Compound & Symmetry & System & Functional & Result \\
\hline
1T'-tantalum(IV) telluride & C2/m, monoclinic & La-on-Ta substitution (site 1 of 2), substitution level 1/9 & r2SCAN & DOS near E$_F$ (about ±0.4 eV) 0.482 states/eV per atom \\
Co$_2$AgCu & R$\bar{3}$m, rhombohedral & - & PET-OMat-S (machine-learned potential) & frequency of the lowest Γ-point optical mode (negative values denote imaginary frequencies) 65.23 1/cm \\
Mg$_8$Pd$_2$Sn$_3$(100) surface & Cmmm, orthorhombic & thickness t = 8.7 Å & r2SCAN & average distance from each atom to its closest neighbor 2.779 Å; extent of the slab's atomic coordinates along the surface normal 8.090 Å; smallest interatomic separation 2.680 Å \\
Ta$_4$CoAl(110) surface & P4/mcc, tetragonal & thickness t = 8.8 Å & HSE06 & workfunction 4.06 eV \\